DFT results

RPBE//rev-vdW-DF2 run on the reaction HCOOH* → COOH* + H* on Ru(10-15) precovered with 8.9 O per nm², 1.35 nm² cell (remark: not checked against measurements; the search may have missed a lower arrangement of the layer) finished: reaction energy (each species adsorbed separately) = 0.61 eV
PBE0-D3(BJ) on r2SCAN+rVV10 geometries run on amorphous SiOₓ with x = 1.75 (modelled as Si40O70), reaction Si-Si + NH3 → Si-NH2 + H-Si of one molecule with one Si-Si bond, at one 2.31 Å bond picked as typical, with the attacked Si bonded to 3 O and 1 Si, and the leaving Si to 3 O and 1 Si at angles of 104°, 112° and 113° to the bond (remark: the same calculation in r2SCAN+rVV10 missed its lab check on reaction energies; the glass is a bond-switching model) finished: reaction energy (from the free gas and the empty glass, negative if favourable) = 0.55 eV
rev-vdW-DF2//r2SCAN+rVV10 run on adsorbate-free Ta(110), reaction SiH3(NiPr2) → SiH3* + NiPr2* (dissociative adsorption), lateral cell area of 1.23 nm² (remark: not checked against measurements; other bonds change too) finished: reaction energy (from the separated reactants to the product) = -3.67 eV
optB88-vdW//rev-vdW-DF2 run on reaction Si2H6* → 2 SiH3* on Ni/Si-terminated NiSi(111) precovered with 8.6 CO per nm², lateral cell area: 1.16 nm² (remark: not checked against measurements; the surface itself rearranges; the layer rearranges into a higher form than its reference, and a lower one may exist) finished: reaction energy (each species adsorbed separately) = -0.51 eV
RPBE//rev-vdW-DF2 run on elementary step N2H4* → 2 NH2* over Mo(321) in the presence of 1.8 coadsorbed acac ligands per nm², 1.67 nm² cell, acac: acetylacetonate (remark: not checked against measurements; the layer has a lower arrangement that the search missed) finished: reaction energy (each species adsorbed separately) = -3.38 eV
r2SCAN+rVV10 run on a-SiOCN containing 11 at.% H (Si40O40N18C10H14 cell), reaction Si-O + HBr → Si-Br + H-O of one molecule with one Si-O bond, minimum encountered when sampling such bonds (remark: this method missed its lab check on reaction energies; the glass is a bond-switching model) finished: reaction energy (from the free gas and the empty glass, negative if favourable) = -0.36 eV
RPBE//rev-vdW-DF2 run on CCC* → C2* + C* on Al/Cu-terminated θ-CuAl2(101) (remark: not checked against measurements; the surface itself rearranges) finished: reaction energy (each species adsorbed separately) = 0.75 eV
optB88-vdW//rev-vdW-DF2 run on reaction ZrF2* → ZrF* + F* on Al-terminated D023-ZrAl3(110) (remark: this method puts whole depositions too far uphill) finished: reaction energy (each species adsorbed separately) = 0.15 eV